crystal & space group & case & functional & remark & result \\
\hline
In3GaO6 & R3 & - & DFT (PBEsol) & doubtful & hole mass (harmonic mean over directions) 2.687 m_e \\
Mg2ZnO3 & P-3m1 & - & GW (G₀W₀@PBE) & - & computed band gap 4.7 eV \\
CsCl-type CsBr & Pm-3m & at 1 GPa & PBE+D3(BJ) & doubtful & hole mass (harmonic mean over directions) 1.045 m_e \\
intermetallic Li$_{2}$Ag$_{3}$In$_{3}$ & No. 8 & - & DFT-LDA & doubtful: the k-mesh, or the interpolation on it, may be too coarse & density of states within about 0.2 eV of the Fermi level 0.297 states/eV per atom \\
Ge$_{3}$Sn & No. 11 & -0.8% biaxial strain in the (001) plane & PET-OMAD-S (machine-learned potential) & - & energy relative to the unstrained cell 1.019 meV/atom; mean in-plane stress, positive in tension -0.797 GPa \\
intermetallic PdPtSn$_{8}$ & No. 21 & -1.5% uniaxial strain along [100] & r2SCAN meta-GGA & - & density of states within about 0.2 eV of the Fermi level 0.352 states/eV per atom; energy relative to the unstrained cell 1.444 meV/atom; uniaxial stress, positive in tension -1.219 GPa \\
L12 LaPb3 & Pm-3m & +1% biaxial strain in the (001) plane & DFT (PBEsol) & - & density of states within about 0.2 eV of the Fermi level 0.661 states/eV per atom; energy relative to the unstrained cell 1.096 meV/atom; mean in-plane stress, positive in tension 0.593 GPa \\
intermetallic LiNi$_{3}$Cu$_{3}$Sn & No. 38 & -1.6% biaxial strain in the (100) plane & r2SCAN meta-GGA & - & longest distance from Cu to its first shell of neighbours 2.676 Å; strain normal to the (100) plane 1.081 % \\